- tetragonal Al2 Hg1 Ni3 (P4/mmm): LDA density of states within about 0.4 eV of the Fermi level 0.475 states/eV per atom
- tetragonal Fe2 Mo1 Pt4 W1 (P4/mmm), 2 + 2 superlattice: LDA+SOC density of states within about 0.4 eV of the Fermi level 0.828 states/eV per atom, largest spin moment on one atom 2.761 μB, largest orbital moment on one atom, in size 0.070 μB
- hexagonal Co1 Ni1 Pt1 (P-6m2): PBEsol density of states within about 0.4 eV of the Fermi level 1.290 states/eV per atom, spin polarisation near the Fermi level -70.82 %, largest spin moment on one atom 1.882 μB, orbital moment of the most magnetic element 0.045 μB
- hexagonal Cu3 Sn1 (P63/mmc): SCAN+rVV10 density of states within about 0.4 eV of the Fermi level 0.273 states/eV per atom
- Mg2Cd2CoCu3 (P4mm), 1 + 1 superlattice: HSE06 density of states within about 0.4 eV of the Fermi level 0.256 states/eV per atom, spin polarisation near the Fermi level -6.08 %, largest spin moment on one atom 1.910 μB
- orthorhombic S4 V1 W1 (Cmm2): rev-vdW-DF2 density of states within about 0.4 eV of the Fermi level 0.506 states/eV per atom
- orthorhombic Au1 Ni2 Pd3 (Cmmm): r2SCAN density of states within about 0.4 eV of the Fermi level 1.069 states/eV per atom, spin polarisation near the Fermi level -65.09 %, largest spin moment on one atom 0.917 μB
- CaFeRuNi3 (P6/mmm), 1 + 1 superlattice: LDA density of states within about 0.4 eV of the Fermi level 1.240 states/eV per atom, spin polarisation near the Fermi level -37.90 %, largest spin moment on one atom 2.665 μB
- trigonal Co2 La1 Si2 Zr1 (P-3m1): PBEsol density of states within about 0.4 eV of the Fermi level 0.814 states/eV per atom
- cubic Ga2 Ho1 (Fd-3m): PBEsol (remark: doubtful: the cells may be in different spin or electronic states, so their differences needn't come from the stated change) density of states within about 0.4 eV of the Fermi level 3.345 states/eV per atom, spin polarisation near the Fermi level -85.89 %
- trigonal Mn1 S1 Se1 (P3m1), 1 + 1 superlattice: rev-vdW-DF2 density of states within about 0.4 eV of the Fermi level 0.553 states/eV per atom, spin polarisation near the Fermi level -25.36 %, largest spin moment on one atom 2.704 μB
- orthorhombic Al2 Pd1 Pt1 Y4 (Pmm2), 1 + 1 superlattice: HLE17 density of states within about 0.4 eV of the Fermi level 0.982 states/eV per atom
- tetragonal Al1 Mo1 Nb1 W1 (P4/mmm), 1 + 1 superlattice: HSE06 density of states within about 0.4 eV of the Fermi level 0.614 states/eV per atom, shear modulus (Hill average) 74.48 GPa, Young's modulus (Hill average) 200.7 GPa, elastic constant C11 329.4 GPa, elastic constant C12 150.0 GPa, elastic constant C13 197.9 GPa
- orthorhombic Ge1 Nb5 Ru1 Si1 (Pmm2), 1 + 1 superlattice: N12-SX density of states within about 0.4 eV of the Fermi level 0.306 states/eV per atom
- L12 Pt3Pb (Pm-3m): r2SCAN density of states within about 0.4 eV of the Fermi level 0.322 states/eV per atom
- orthorhombic Ag1 Cu1 (Cmmm): PBEsol+SOC density of states within about 0.4 eV of the Fermi level 0.286 states/eV per atom